Simulation summary

When orthorhombic Ga4Sc4La3 in Immm, #71 is calculated with DFT-r2SCAN, the log moment slope with log volume is 1.78 and the hydrostatic bulk modulus is 56.8 GPa. When MnAuSn2 in P-3m1 is calculated with DFT-r2SCAN, the log moment slope with log volume is 0.69 and the hydrostatic bulk modulus is 70.5 GPa. We ran DFT-r2SCAN on hexagonal Ga2NiY6 in P-62m, #189 and found that its log moment slope with log volume is 0.20 and its hydrostatic bulk modulus is 58.3 GPa. When tetragonal RuTiSr2O6 in P4/mmm, #123 is calculated with DFT-r2SCAN, the log moment slope with log volume is 0.26 and the hydrostatic bulk modulus is 191 GPa. When Ca2PtRuO6 in C2/m is calculated with DFT-r2SCAN, the log moment slope with log volume is 0.60 and the hydrostatic bulk modulus is 184 GPa. When tetragonal CrPdTeO6 in P4_2nm, #102 is calculated with DFT-r2SCAN, the log moment slope with log volume is 0.18 and the hydrostatic bulk modulus is 207 GPa. When rhombohedral Fe8WSc3 in R3m, #160 is calculated with DFT-r2SCAN, the log moment slope with log volume is 1.11 and the hydrostatic bulk modulus is 137 GPa. We ran DFT-r2SCAN on cubic ZnRuFeTa in F-43m, #216 and found that its log moment slope with log volume is 2.29 and its hydrostatic bulk modulus is 193 GPa. We ran DFT-r2SCAN on hexagonal V2YB6 in P6/mmm, #191 and found that its log moment slope with log volume is 2.74 and its hydrostatic bulk modulus is 200 GPa. When monoclinic V2KBr6 in C2/m, #12 is calculated with r2SCAN+U+rVV10, the log moment slope with log volume is 0.03 and the hydrostatic bulk modulus is 17.0 GPa. When orthorhombic Zn5Co2Y in Immm, #71 is calculated with DFT-r2SCAN, the log moment slope with log volume is 0.97 and the hydrostatic bulk modulus is 89.1 GPa. When tetragonal Pd3CrLa2As4 in P-4m2, #115 is calculated with DFT-r2SCAN, the log moment slope with log volume is 0.35 and the hydrostatic bulk modulus is 107 GPa. When tetragonal Pb2AlZr5 in I4/mcm, #140 is calculated with DFT-r2SCAN, the log moment slope with log volume is 9.62 and the hydrostatic bulk modulus is 105 GPa. We ran DFT-r2SCAN on hexagonal AlCu6Mn in P-6m2, #187 and found that its log moment slope with log volume is 0.37 and its hydrostatic bulk modulus is 144 GPa. We ran DFT-r2SCAN on tetragonal Ga2Co5V in I4/mmm, #139 and found that its log moment slope with log volume is 1.17 and its hydrostatic bulk modulus is 183 GPa. When tetragonal Ag2Pt5Pd in I4/mmm, #139 is calculated with DFT-r2SCAN, the log moment slope with log volume is 4.65 and the hydrostatic bulk modulus is 200 GPa.